Calculated properties

K₂TlCl₃ (space group Immm), (100) in-plane biaxial strain of +1%
functional: HSE06
theoretical energy gap: 4.9 eV

PbS₂ (space group Fd-3m)
functional: HSE06
theoretical energy gap: 1.2 eV

K₂H₂Se (space group C2/c), cell parameters taken from K₂H₂Te
functional: r2SCAN
theoretical energy gap: 3.5 eV

YSc₄GaN₆ (space group P-3m1), cell parameters taken from YSc₄InN₆
functional: r2SCAN0
theoretical energy gap: 2.3 eV

scheelite-type PbMoO₄
functional: r2SCAN+SOC
theoretical energy gap: 2.8 eV

Mn2FeCo3Si6 (space group C2/m)
functional: LDA
theoretical energy gap: 0.0 eV

ZrTa₃C₄ (space group I4/mmm)
functional: r2SCAN+D3(BJ)-ATM
theoretical energy gap: 0.0 eV

Ta3CuAl2 (space group Pm)
functional: mBEEF
theoretical energy gap: 0.0 eV

GaAl₃BAs₅ (space group R3m), (0001) in-plane biaxial strain of -0.75%
functional: vdW-DF-cx
theoretical energy gap: 0.4 eV

Mg₂Al₂S₃Te₂ (space group P-3m1), under 4.5 GPa pressure
functional: LDA
theoretical energy gap: 1.8 eV

Zr2MoAu (space group P4/mmm), +1.5% shear strain between [100] and [001]
functional: HSE06
theoretical energy gap: 0.0 eV

SiZrCN (space group R3m), on the lattice of AlZrCN
functional: OFR2
theoretical energy gap: 0.0 eV

TiPtS₃Se (space group P3m1), (0001) in-plane biaxial strain of +0.8%
functional: HISS+SOC
theoretical energy gap: 0.7 eV

rhombohedral BaTiO₃, (0001) in-plane biaxial strain of +2.4%
functional: PBEsol
theoretical energy gap: 2.5 eV
experiment: unstrained BaTiO3 (P4mm): band gap 3.1 eV (single crystal)

VNi2Al (space group Fm-3m)
functional: OFR2
theoretical energy gap: 0.0 eV
experiment: band gap 0 eV (Heusler, a metal, no gap)

ordered Cd₀.₈Zn₀.₂S₀.₈Se₀.₂ (space group R3m)
functional: r2SCAN+D3(BJ)
theoretical energy gap: 1.6 eV